AuNi4Y (space group F-43m, No. 216) | r2SCAN | density of states at the Fermi energy including spin-orbit interaction 0.84 per eV per atom
BiMg2Sn2 (space group P2_1/m, No. 11) | r²SCAN+rVV10 | density of states at the Fermi energy including spin-orbit interaction 0.39 per eV per atom
Ba4FeIr2O10 (space group Cmc21) | r²SCAN+U | density of states at the Fermi energy including spin-orbit interaction 0.37 per eV per atom
PrAu2In (space group Fm-3m) | r2SCAN | density of states at the Fermi energy including spin-orbit interaction 0.39 per eV per atom
NNiTe (space group Immm, No. 71) | r²SCAN+rVV10 | density of states at the Fermi energy including spin-orbit interaction 0.73 per eV per atom
Ta2Fe3Al (space group P63/mmc) | r2SCAN | density of states at the Fermi energy including spin-orbit interaction 0.50 per eV per atom | binding energy per atom relative to free atoms (SOC included) 5.65 eV/atom
Cr2FeIr3 (space group Cmmm, No. 65) | r2SCAN | density of states at the Fermi energy including spin-orbit interaction 0.65 per eV per atom | binding energy per atom relative to free atoms (SOC included) 5.38 eV/atom
AgAuSn3 (space group C2/c, No. 15) | r2SCAN | density of states at the Fermi energy including spin-orbit interaction 0.33 per eV per atom